Simulation summary

Calculations on Ti2Ni in I4/mcm with r2SCAN yield a plasma frequency of 2.16 eV, a rms Fermi velocity of 1.65 ×10⁵ m/s, a resistivity times mean free path of 18.9 ×10⁻¹⁶ Ω m², a lowest plasma frequency of 2.00 eV, a highest plasma frequency of 2.45 eV and a resistivity times mean free path along best axis of 16.3 ×10⁻¹⁶ Ω m².
Calculations on Cs3KHg2F9 in P-3m1 with r2SCAN yield a formation energy of -2.3 eV per atom.